Computed values

| crystal | system | functional | remark | harmonic normal-mode frequency [cm-1] |
|---|---|---|---|---|
| OH-terminated α-cristobalite SiO2(101) with 4.9 single Si-OH groups per nm² | band of the symmetric Si-Cl stretch of Cl bonded to Si (one mode per cell) at the reacting site after the step O-H* + Si(nPr)Cl3 → O-SiCl3* + C3H8, cell area 1.6 nm² | rev-vdW-DF2 | such values missed their lab check in r2SCAN+rVV10; the product may have lower forms; less sure, as it couples to atoms that were held | 437 |